Q: What does r2SCAN meta-GGA give for an O atom (bonded to 1 In, 1 Ga and 2 Zn at 1.80 to 2.34 Å) in reduced-density amorphous InGaZnO₄ (ρ = 5.24 g cm⁻³) (pristine structure from quench run 5) (remark: such values missed their lab check; a learned potential made the glass; the sign means little, as η is near 1)?
A: The ¹⁷O quadrupole coupling C_Q (eQV_zz/h) is 3.41 MHz and the asymmetry parameter of the nuclear quadrupole interaction is 0.93.